Crystal & Symmetry & System & Method & me* [m_0] \\
\hline
monoclinic GeN8Si4Sn & Pm, monoclinic & -1.5% biaxial strain in the (001) plane & GFN1-xTB (tight binding) & 1.49 \\